DFT results

## Fe2PtNi (Pmm2)
r2SCAN results
electronic density of states near the Fermi level (within about 0.2 eV): 0.838 states/eV per atom
Fermi-surface average of v_F: 3.157 10⁵ m/s
near-E_F spin polarization: -66.37 %
maximum spin magnetic moment on a single atom: 3.020 Bohr magnetons

## GeBiSbTe4 (P2)
PBE results
shortest Bi–neighbor distance in the first coordination shell: 2.967 Å
longest Bi bond length in the first coordination shell: 3.464 Å

## Bi2RuVO6 (P4/mmm), pressurized to 8 GPa
PBEsol+U+D3(BJ) results
remark: doubtful
electronic density of states near the Fermi level (within about 0.2 eV): 0.414 states/eV per atom
near-E_F spin polarization: 63.97 %
maximum spin magnetic moment on a single atom: 1.223 Bohr magnetons

## Hf2Zr2C3N (R-3m), -0.8% isotropic strain within the (10-10) plane
PET-OMat-S (machine-learned potential) results
atomic volume: 12.4 A^3/atom

## MoRe (Cmm2), pressurized to 6 GPa
PBEsol results
electronic density of states near the Fermi level (within about 0.2 eV): 0.897 states/eV per atom

## Ru2P (Pnma), +0.5% isotropic strain within the (001) plane
PBEsol results
longest Ru bond length in the first coordination shell: 2.504 Å
strain perpendicular to the (001) plane: -0.575 %

## Ni4GeSi3 (Pm), +1.5% strain along [100], no Poisson relaxation
GFN1-xTB (tight binding) results
remark: doubtful: it relaxed to a cell whose proportions differ from the given one's by over 8%
E_strain: 1.612 meV atom⁻¹
applied uniaxial stress (σ > 0 for tension): 2.107 GPa

## MnFePd3Ni3 (P-4m2), uniaxial strain ∥ [110]: +1%
SCAN results
net magnetization: 1.31 μB per atom

## CdHgSSe (R3m), -1% uniaxial strain along [0001]
MACE-MPA-0 (machine-learned potential) results
atomic volume: 28.5 A^3/atom

## CdHgI4 (C2/m)
PET-MAD-S 1.6+D3(BJ) (machine-learned potential) results
remark: without LO-TO splitting
highest optical phonon frequency at Γ: 130 cm^-1

## Fe3NiB4 (Imm2), uniaxial strain ∥ [001]: -3%
PBEsol results
electronic density of states near the Fermi level (within about 0.2 eV): 0.566 states/eV per atom
near-E_F spin polarization: -55.75 %
maximum spin magnetic moment on a single atom: 1.315 Bohr magnetons
E_strain: 10.44 meV atom⁻¹
applied uniaxial stress (σ > 0 for tension): -14.51 GPa

## SrZrO3 (Cm)
vdW-DF2 results
remark: doubtful
orientationally averaged effective hole mass (harmonic average): 7.779 m_e

## SnTiSe3Te, two-dimensional structure
PBE results
remark: doubtful
WF: 5.08 eV

## TiBr2, two-dimensional structure, +1.2% uniaxial strain along the shortest lattice vector
r2SCAN results
conduction band minimum below the vacuum level: 4.28 eV

## MoWO5 (I4mm), pressurized to 9 GPa
PBE results
unit-cell parameter a: 5.231 Å
unit-cell parameter c: 8.564 Å
ρ_calc: 5.099 g cm⁻³
mean nearest-neighbour distance: 1.845 Å
mean distance d_avg of the 5 nearest atoms from the Mo site: 1.872 Å

## Sn2Ge2SeTe3 (Cm), uniaxial strain ∥ [001]: -2%
revPBE results
atomic volume: 30.9 A^3/atom